| compound | space group | case | method | result |
|---|---|---|---|---|
| ZrTi2PtSi4 | Pm | -1.5% biaxial strain in the (001) plane | GGA-PBEsol | unit-cell parameter a 4.867 angstrom; lattice constant b 3.652 angstrom; lattice constant c 6.918 angstrom; mass density 6.676 g/cm^3; average nearest-neighbor distance 2.455 angstrom; shortest Pt nearest-neighbour distance 2.406 angstrom |
| CSi3 | P-4m2 | - | PET-MAD-S 1.6 (machine-learned potential) | second-order elastic constant C44 112.6 GPa; polycrystalline Poisson's ratio ν (Hill average) 0.243; Vickers hardness H_V from an empirical formula 11.85 GPa; longitudinal acoustic velocity (polycrystalline average) 9.154 km/s; polycrystalline transverse sound velocity 5.335 km/s; Debye temperature (elastic) 722.6 K |